DFT results

Formula & Symmetry & Theory & Mean distance from the Ni site to its 5 nearest neighbours [Å] \\
\hline
monoclinic La₄NiPdSn₈ & Cm & r2SCAN meta-GGA & 2.553 \\